Task: estimate the LDA (VWN) result for Mn3Rh (space group Pm-3m) (+0.75% biaxial strain in the (001) plane).
Answer: total magnetic moment per atom 0.0 μB/atom

Q: What does MACE-MPA-0 (machine-learned potential) give for YCuTe2O8 (space group #2) (remark: doubtful: it relaxed to a cell whose proportions differ from the given one's by over 8%)?
A: The min. optical phonon freq. at Γ (imag. as negative) is -54.44 1/cm.

Q: What does HSE06 give for Ca2HgNP (space group #123)?
A: The mean atomic volume is 20 A^3/atom.

Task: estimate the PBEsol result for PtAg3 (space group #221) (uniaxial strain ∥ [111]: +2%).
Answer: computed band gap 0.0 eV